With r²SCAN+rVV10, we obtain for polar orthorhombic (Pca21) HfO2 ((101) film at +3% biaxial strain) a mean Born dynamical charge of Hf of 5.21 e and a mean Born dynamical charge of O of -2.60 e.
With r²SCAN+rVV10, we obtain for Hf₀.₂₅Zr₀.₇₅O₂ in the monoclinic P21/c structure with 4.69% O-site vacancies, uncompensated (σ = 0, single SQS configuration, Zr₂₄Hf₈O₆₁) a mean Born dynamical charge of Hf of 5.41 e, a mean Born dynamical charge of Zr of 5.02 e and a mean Born dynamical charge of O of -2.68 e.
Calculations on substoichiometric polar Pca2_1 Hf₀.₂₅Zr₀.₇₅O₂ with uncompensated oxygen vacancies occupying 1.56% of the O sublattice (σ = 0, single SQS configuration, Zr₂₄Hf₈O₆₃) with r²SCAN+rVV10 yield a mean Born dynamical charge of Hf of 5.31 e, a mean Born dynamical charge of Zr of 5.28 e and a mean Born dynamical charge of O of -2.69 e.